Calculated properties

4H-SiC (space group P63mc), B on Si's site next to interstitial O, 4H polytype, charge 0, C1 but nearly Cs symmetry, atom: the defect's O, with 1 B and 1 C as neighbours / r²SCAN / bond angle θ(B-O-C): 123 degrees